Simulation summary

r2SCAN meta-GGA gives zircon-type thorium germanate a centre of the most intense infrared absorption band of 669 cm^-1, a maximum IR mode intensity of 2132 km/mol, a sum of IR intensities of 5425 km/mol and a highest polar longitudinal optical phonon frequency of 832 cm^-1.